{"compound": "O6TeW", "system": "atomically thin sheet", "method": "PBE", "density of states at the Fermi level [states/eV per atom]": 0.217}
{"compound": "monoclinic AlGaN3Y", "space_group": "P21, #4", "method": "PBE", "volume [Å³ per atom]": 13}
{"compound": "trigonal MoReS4", "space_group": "P-3m1, #164", "system": "6 GPa", "method": "LDA", "density of states within about 0.4 eV of the Fermi level [states/eV per atom]": 0.416}
{"compound": "rhombohedral ordered Sn0.5Si0.5C", "space_group": "R3m, #160", "system": "(0001) plane strained biaxially by +2.4%, remaining dimensions unchanged", "method": "PBEsol", "remark": "without LO-TO splitting", "highest zone-center phonon [cm⁻¹]": 777}
{"compound": "rhombohedral ordered Cd0.5Zn0.5Se", "space_group": "R3m, #160", "system": "(0001) plane strained biaxially by +2%, remaining dimensions unchanged", "method": "Stillinger-Weber (force field)", "energy relative to the unstrained cell [meV/atom]": 9.480, "mean in-plane stress, positive in tension [GPa]": 2.919}
{"compound": "tetragonal CMo2N3Ta2", "space_group": "P4/mmm, #123", "system": "8 GPa", "method": "PBE", "volume [Å³ per atom]": 10}
{"compound": "Rb2MgZnF6", "space_group": "P4/mmm", "method": "PET-MAD-S 1.6+D3(BJ) (machine-learned potential)", "remark": "without LO-TO splitting", "highest zone-center phonon [cm⁻¹]": 433}
{"compound": "rhombohedral Ca2O8P2Sr", "space_group": "R-3m, #166", "system": "uniaxial strain ∥ [0001]: +3.6%", "method": "PBEsol", "remark": "doubtful", "hole mass (harmonic mean over directions) [m_e]": 1.657}
{"compound": "orthorhombic MgO7Zn6", "space_group": "Imm2, #44", "method": "PBE+D3(BJ)", "lowest optical phonon at the zone centre (negative if imaginary) [cm⁻¹]": 53.78}
{"compound": "trigonal AlAs2B3N6", "space_group": "P3m1, #156", "system": "4 GPa", "method": "r2SCAN+D3(BJ)", "density of states within about 0.4 eV of the Fermi level [states/eV per atom]": 0.179}
{"compound": "tetragonal Ni4PtRuSi6", "space_group": "I-42m, #121", "method": "PET-OMat-S (machine-learned potential)", "formation energy [eV per atom]": -0.3}
{"compound": "hexagonal NiPt", "space_group": "P-6m2, #187", "method": "PET-OMat-S (machine-learned potential)", "volume [Å³ per atom]": 14}
{"compound": "monoclinic Ge7Ni7PtSi", "space_group": "Cm, #8", "system": "-0.8% equibiaxial strain in (001)", "method": "SevenNet-0 (machine-learned potential)", "energy relative to the unstrained cell [meV/atom]": 0.469, "mean in-plane stress, positive in tension [GPa]": -0.660}
{"compound": "trigonal AlIn5Pd3", "space_group": "P3m1, #156", "method": "MACE-MPA-0 (machine-learned potential)", "bulk modulus [GPa]": 72}
{"compound": "monoclinic GeN4Si2", "space_group": "Pm, #6", "system": "-1.2% equibiaxial strain in (100)", "method": "PBE0@PBE", "computed band gap [eV]": 5.9}
{"compound": "MoS2", "system": "atomically thin sheet, uniaxial strain of +0.8% in the sheet plane, transverse to the shortest primitive vector", "method": "PBEsol", "lowest optical phonon at the zone centre (negative if imaginary) [cm⁻¹]": 284.7}